First-principles data

compound; system; functional; remark; stable charge state throughout the Si band gap [e]
near-interfacial In_Si defect with H incorporated in Si4O5N2-on-Si(001); 3.4 Å into the Si from interface 1; HISS; "one site in one model; shallow levels aren't counted"; 0.00
oxygen vacancy near the interface of silicon (001) with HfSiO4; 0.4 Å into the amorphous HfSiO4 from interface 1, the upper (001) face of Si against HfSiO4; TASK; "one site in one model; shallow levels aren't counted"; 0.00
a regular Si atom (as a self-trapping site) near the interface of SiO2 on Si(001) (model 2); 2.2 Å into the amorphous SiO2 from interface 2, at a site bonded to 4 O; TASK; "one site in one model; shallow levels aren't counted"; 0.00